Simulation summary

Calculations on a complex of a Mg-on-Si substitution and a Si-on-C antisite (Mg_Si–Si_C) in 4H-SiC (4H polytype, charge -1, spin 1/2, on the quasi-cubic site of C and the quasi-cubic site of Si, about C3v symmetry, nucleus: C with 4 Si at 1.87 to 1.89 Å, 5.8 Å from the atom with the most spin, mean of 6 alike) with PBEsol on HSE06 geometries yield a ¹³C isotropic hyperfine parameter a_iso of 1.95 MHz, a dipolar ¹³C hyperfine coupling constant T (A∥ = a_iso + 2T) of 0.37 MHz and a spin-up minus spin-down electron count in the atom's Voronoi cell of 0.004 electrons.
With r2SCAN on HSE06 geometries, we obtain for a complex of Al on a lattice site and a native C interstitial (Al_C–Cᵢ) in cubic diamond (C) (charge -2, spin 1/2, about Cs symmetry, nucleus: C with 3 C at 1.32 to 1.40 Å, part of the defect and with the most spin) (remark: in a test radical the isotropic part was over 25% off the all-electron value) a ¹³C isotropic hyperfine parameter a_iso of 128 MHz and a dipolar ¹³C hyperfine coupling constant T (A∥ = a_iso + 2T) of 79.7 MHz.